DFT results

HSE06 run on H interstitial near where Al2O3 meets the (0001) face of Al0.25Ga0.75N, 4.6 Å into the Al0.25Ga0.75N from interface 1, the Ga face, (0001), of Al0.25Ga0.75N against Al2O3, bonded to 1 N at charge +1, bonded to 1 Al + 2 Ga at charge -1 (remark: one site in one model; one charge is only metastable; the H stays a proton, with its electrons on the stack's own atoms; this method missed its lab check; includes rebonding) finished: vertical level above valence band of Al0.25Ga0.75N (charge 0 to +1) = 2.62 eV, relaxation energy after the vertical transition (charge 0 to +1) = 1.17 eV, mass-weighted displacement ΔQ between the charge states (+1/0) = 3.3 amu^½ Å
HSE06 run on interstitial H near the interface of Si3N4 with Al0.25Ga0.75N of either polarity, 3.6 Å into the Al0.25Ga0.75N from interface 1, the metal face, (0001), of Al0.25Ga0.75N against Si3N4, bonded to 1 N at charge +1, bonded to 1 Al + 2 Ga at charge -1 (remark: one site in one model; a metastable level; the H stays a proton, with its electrons on the stack's own atoms; this method missed its lab check; includes rebonding) finished: vertical level above valence band of Al0.25Ga0.75N (charge 0 to +1) = 2.40 eV, relaxation energy after the vertical transition (charge 0 to +1) = 1.03 eV, mass-weighted displacement ΔQ between the charge states (+1/0) = 2.6 amu^½ Å